First-principles data

r²SCAN run on LaMg8Cu4 [I4/mmm, tetragonal] finished: plasma frequency = 4.13 eV, rms Fermi velocity = 4.80 ×10⁵ m/s, resistivity times mean free path = 15.2 ×10⁻¹⁶ Ω m², lowest plasma frequency = 4.01 eV, highest plasma frequency = 4.34 eV, resistivity times mean free path along best axis = 15.2 ×10⁻¹⁶ Ω m²
r²SCAN run on Zr3Pd4Ge4 [Immm] finished: plasma frequency = 1.81 eV, rms Fermi velocity = 3.14 ×10⁵ m/s, resistivity times mean free path = 57.7 ×10⁻¹⁶ Ω m², lowest plasma frequency = 1.11 eV, highest plasma frequency = 2.25 eV, resistivity times mean free path along best axis = 39.7 ×10⁻¹⁶ Ω m²
r²SCAN run on Ni7AlGe2 [I4/mmm] finished: plasma frequency = 3.49 eV, rms Fermi velocity = 3.62 ×10⁵ m/s, resistivity times mean free path = 15.7 ×10⁻¹⁶ Ω m², lowest plasma frequency = 3.30 eV, highest plasma frequency = 3.84 eV, resistivity times mean free path along best axis = 12.0 ×10⁻¹⁶ Ω m²
r²SCAN run on LaMg6Cu6 [Immm, orthorhombic] finished: plasma frequency = 4.20 eV, rms Fermi velocity = 4.88 ×10⁵ m/s, resistivity times mean free path = 14.6 ×10⁻¹⁶ Ω m², lowest plasma frequency = 3.96 eV, highest plasma frequency = 4.46 eV, resistivity times mean free path along best axis = 13.1 ×10⁻¹⁶ Ω m²
r²SCAN run on LiRh2Be2 [P4/mbm, tetragonal] finished: plasma frequency = 4.55 eV, rms Fermi velocity = 5.40 ×10⁵ m/s, resistivity times mean free path = 13.5 ×10⁻¹⁶ Ω m², lowest plasma frequency = 4.36 eV, highest plasma frequency = 4.92 eV, resistivity times mean free path along best axis = 11.1 ×10⁻¹⁶ Ω m²
r²SCAN run on Ba5RhAu2 [C2/c, monoclinic] finished: plasma frequency = 1.53 eV, rms Fermi velocity = 2.28 ×10⁵ m/s, resistivity times mean free path = 51.0 ×10⁻¹⁶ Ω m², lowest plasma frequency = 1.47 eV, highest plasma frequency = 1.58 eV, resistivity times mean free path along best axis = 48.9 ×10⁻¹⁶ Ω m²
r²SCAN run on Ca2Zn3Al5 [Ibam] finished: plasma frequency = 4.69 eV, rms Fermi velocity = 7.54 ×10⁵ m/s, resistivity times mean free path = 18.4 ×10⁻¹⁶ Ω m², lowest plasma frequency = 3.62 eV, highest plasma frequency = 5.28 eV, resistivity times mean free path along best axis = 15.8 ×10⁻¹⁶ Ω m²
r²SCAN run on Ti3CrCo2 [P4/mmm, tetragonal] finished: plasma frequency = 3.64 eV, rms Fermi velocity = 3.37 ×10⁵ m/s, resistivity times mean free path = 13.5 ×10⁻¹⁶ Ω m², lowest plasma frequency = 3.12 eV, highest plasma frequency = 3.87 eV, resistivity times mean free path along best axis = 12.0 ×10⁻¹⁶ Ω m²
r2SCAN+rVV10 run on Y4BCl6 [Pbam, orthorhombic] finished: plasma frequency = 1.58 eV, rms Fermi velocity = 2.88 ×10⁵ m/s, resistivity times mean free path = 59.0 ×10⁻¹⁶ Ω m², lowest plasma frequency = 0.56 eV, highest plasma frequency = 2.61 eV, resistivity times mean free path along best axis = 22.8 ×10⁻¹⁶ Ω m²
r2SCAN+U+rVV10 run on Cs2MnI5 [P4/mmm] finished: plasma frequency = 1.65 eV, rms Fermi velocity = 3.70 ×10⁵ m/s, resistivity times mean free path = 73.2 ×10⁻¹⁶ Ω m², lowest plasma frequency = 1.40 eV, highest plasma frequency = 1.76 eV, resistivity times mean free path along best axis = 63.8 ×10⁻¹⁶ Ω m²
r²SCAN run on Sr2Ca [I4/mmm] finished: plasma frequency = 3.36 eV, rms Fermi velocity = 5.45 ×10⁵ m/s, resistivity times mean free path = 25.2 ×10⁻¹⁶ Ω m², lowest plasma frequency = 3.35 eV, highest plasma frequency = 3.36 eV, resistivity times mean free path along best axis = 25.0 ×10⁻¹⁶ Ω m²
r²SCAN run on zeta-V4C3 finished: plasma frequency = 2.73 eV, rms Fermi velocity = 2.18 ×10⁵ m/s, resistivity times mean free path = 15.4 ×10⁻¹⁶ Ω m², lowest plasma frequency = 2.04 eV, highest plasma frequency = 3.02 eV, resistivity times mean free path along best axis = 13.1 ×10⁻¹⁶ Ω m²